1. MoV3Zr2 (R-3m): r²SCAN bulk modulus 140 GPa
2. CrAs4 (C2/c): r²SCAN bulk modulus 57 GPa
3. Mg6LaSi2 (P4/mmm): r²SCAN bulk modulus 54 GPa
4. In6Y11Ge4 (I4/mmm): r²SCAN bulk modulus 70 GPa